Simulation summary

amorphous InGaZnO4 of low density (5.24 g/cm³), O atom (neighbours Ga at 1.78 Å (which has 4 O), Zn at 1.97 Å (4 O), Zn at 1.97 Å (3 O); 2.96 Å from the defect) at an O vacancy holding two H (charge 0; as two H on metals; the missing O was bonded to 2 Ga and 1 Zn; nearest metals Zn at 1.7 Å, Ga at 2.0 Å, Ga at 2.7 Å, Zn at 2.8 Å and Zn at 3.5 Å) / HSE06 on r²SCAN geometries (remark: such values missed their lab check; a learned potential made the glass; includes a lasting rearrangement of the glass; the sign means little, as η is near 1) / ¹⁷O quadrupole coupling constant (C_Q) 4.68 MHz / EFG asymmetry parameter η 0.94